Calculations on amorphous Ti42C17N41 with one Ti atom replaced by K (site average) with PBEsol on r2SCAN geometries (remark: not checked against measurements; a learned potential made the glass; some hops differ from the host atom's; only 1 site gave a value; sites were chosen for an easy hop of the host's atom) yield an E_b(solute–V_Ti), neighbouring pair, positive for attraction of 0.79 eV.
Calculations on amorphous Ti38B25N37 with one Ti atom replaced by Au (site average) with PBEsol on r2SCAN geometries (remark: not checked against measurements; a learned potential made the glass; some hops differ from the host atom's; sites were chosen for an easy hop of the host's atom) yield an E_b(solute–V_Ti), neighbouring pair, positive for attraction of -0.03 eV.